{"formula": "W3VO8", "sg": "Pm", "case": "on the lattice of Ti3VO8", "xc": "PBEsol", "avg. NN distance rNN [Å]": 1.860, "average distance from the W site to its 5 nearest neighbors [Å]": 1.937}
{"formula": "tetragonal potassium copper gold bromide K2CuAuBr6", "sg": "I4/mmm", "case": "using the K2CuAuCl6 cell parameters", "xc": "r²SCAN", "avg. NN distance rNN [Å]": 2.654, "first-shell ⟨d⟩ at the Br site [Å]": 2.457}
{"formula": "monoclinic tin selenide SnSe", "sg": "P21/m", "case": "uniaxial [100] strain of -3%, laterally clamped", "xc": "rVV10", "avg. NN distance rNN [Å]": 2.790, "distance from tin to the closest atom in its first coordination shell [Å]": 2.790, "maximum first-shell Sn–neighbour separation r_max [Å]": 2.952}
{"formula": "tetragonal calcium scandium antimonide CaScSb2", "sg": "I4/mmm", "case": "+3.6% (001) biaxial strain, out-of-plane dimension fixed", "xc": "r²SCAN", "avg. NN distance rNN [Å]": 3.100, "distance from scandium to the closest atom in its first coordination shell [Å]": 2.909, "maximum first-shell Sc–neighbour separation r_max [Å]": 3.309}
{"formula": "cubic palladium selenide PdSe2", "sg": "Pa-3", "case": "under +5.4% shear between [110] and [001]", "xc": "r²SCAN", "avg. NN distance rNN [Å]": 2.460, "distance from palladium to the closest atom in its first coordination shell [Å]": 2.579, "maximum first-shell Pd–neighbour separation r_max [Å]": 2.664}
{"formula": "CoSn2", "sg": "I4/mcm", "case": "+1.6% biaxial strain in the (100) plane, other dimensions held", "xc": "r²SCAN", "avg. NN distance rNN [Å]": 2.730, "distance from cobalt to the closest atom in its first coordination shell [Å]": 2.730, "maximum first-shell Co–neighbour separation r_max [Å]": 2.759}
{"formula": "monoclinic NbAu6Ag intermetallic", "sg": "C2/m", "case": "uniaxial [001] strain of -3.6%, laterally clamped", "xc": "r²SCAN", "avg. NN distance rNN [Å]": 2.823, "distance from silver to the closest atom in its first coordination shell [Å]": 2.852, "maximum first-shell Ag–neighbour separation r_max [Å]": 2.921}
{"formula": "trigonal Pt3S2Se2Te2", "sg": "P3m1", "case": "uniaxial [11-20] strain of +3%, laterally clamped", "xc": "r²SCAN+rVV10", "avg. NN distance rNN [Å]": 2.528, "distance from tellurium to the closest atom in its first coordination shell [Å]": 2.614, "maximum first-shell Te–neighbour separation r_max [Å]": 2.645}
{"formula": "rhombohedral Nb2Ru3Sn2 intermetallic", "sg": "R3m", "case": "under +0.75% shear between [1-100] and [11-20]", "xc": "HSE06", "avg. NN distance rNN [Å]": 2.654, "distance from niobium to the closest atom in its first coordination shell [Å]": 2.648, "maximum first-shell Nb–neighbour separation r_max [Å]": 3.073}
{"formula": "orthorhombic CaRhFeAsP", "sg": "Imm2", "case": "under +0.75% shear between [010] and [001]", "xc": "r²SCAN", "avg. NN distance rNN [Å]": 2.452, "distance from arsenic to the closest atom in its first coordination shell [Å]": 2.388, "maximum first-shell As–neighbour separation r_max [Å]": 2.996}
{"formula": "ScPt2Sn", "sg": "Cmcm", "case": "on the lattice of ScPt2Ge", "xc": "r²SCAN", "avg. NN distance rNN [Å]": 2.630, "average distance from the Sn site to its 9 nearest neighbors [Å]": 2.697}
{"formula": "W4CuAgGa2", "sg": "Pm", "case": "+3% biaxial strain in the (001) plane, other dimensions held", "xc": "r²SCAN", "avg. NN distance rNN [Å]": 2.681, "distance from gallium to the closest atom in its first coordination shell [Å]": 2.645, "maximum first-shell Ga–neighbour separation r_max [Å]": 3.276}